Computed values

gas-phase reaction GeCl2(PMe3) → GeCl2 + PMe3 | PBE0-D3(BJ) | R(Ge-P_LG) in the reactant, LG = leaving group 2.477 angstrom | total Wiberg-Mayer bond index to the leaving ligand 0.74 | relaxed stretching force constant of the bond being broken 88 N/m | atoms-in-molecules (AIM) charge on the leaving ligand in the reactant 0.29 e | electronic dissociation energy to unrelaxed fragments 154 kJ mol⁻¹